Calculations on PbSi3C2Ge2 (R3m, no. 160) with GFN1-xTB (tight binding) yield a volume of 17 Å³ per atom.
Calculations on Sn2Ge5C (P3m1) with MACE-MPA-0 (machine-learned potential) yield a lowest q = 0 optical phonon frequency ν_opt (minus sign if imaginary) of 44.26 cm-1.
With r2SCAN, we obtain for In3GaAl2Sb6 (P-4m2) (+2% biaxial strain in the (001) plane) a volume of 33 Å³ per atom.
With PBE, we obtain for Sc5FeN6 (P-3m1, no. 164) (remark: doubtful) an E_form of -1.6 eV atom⁻¹.
With MEAM (force field), we obtain for Mn2Fe3Ni7 (Fmmm, no. 69) (-0.5% (001) biaxial strain) an energy relative to the unstrained structure of 0.602 meV atom⁻¹ and a direction-averaged in-plane stress σip (positive for tension) of -1.675 GPa.
With PBEsol, we obtain for B2 W0.5Mo0.5 (Pm-3m, no. 221) (initial space group P4/mmm) a density of states within about 0.2 eV of the Fermi energy of 0.529 states/eV per atom, a Hill shear modulus of 144.9 GPa, a polycrystalline Young's modulus (Hill) of 374.8 GPa, a C11 of 525.5 GPa, a C12 of 191.4 GPa and a C44 of 131.7 GPa.
With PBE, we obtain for aluminum sulfide (R-3, no. 148) (remark: without LO-TO splitting) a highest optical phonon frequency at Γ of 443 cm-1.
With r2SCAN+rVV10, we obtain for β-hafnium nitride iodide a lowest q = 0 optical phonon frequency ν_opt (minus sign if imaginary) of 64.48 cm-1.